Simulation summary

Formula  Space group  System  Functional  Remark  ΔE_sub [eV]
Hf₆CN₅  #148  substitutional P on the N site (site 1 of 3), sublattice concentration 1/20  r²SCAN  doubtful  3.2
Ga4TeS3  P3m1  As substituting for Te, 1 in 4  HSE06+D3(BJ)  doubtful: it includes the strain energy of another functional's geometry  0.4
SrPtGa₃  #15  substitutional Li on the Ga site (5-fold site), sublattice concentration 1/18  PBEsol  -  0.8
alpha-PbO2-type GeO₂  #60  substitutional Se on the Ge site, sublattice concentration 1/8  PBEsol+D3(BJ)  doubtful: it includes the strain energy of another functional's geometry  4.4